amorphous InGaZnO4 of low density (4.75 g/cm³), O atom (bonded to 1 In, 1 Ga and 1 Zn; 3.56 Å from the defect) at an O vacancy holding two H (charge 0; as two H on metals; the missing O was bonded to 2 In, 1 Ga and 1 Zn; nearest metals In at 2.0 Å, Ga at 2.3 Å, In at 2.5 Å, Zn at 2.5 Å and Zn at 3.4 Å) by DFT-r2SCAN (remark: such values missed their lab check; a learned potential made the glass) → quadrupole coupling C_Q of ¹⁷O 5.14 MHz, field-gradient asymmetry η 0.32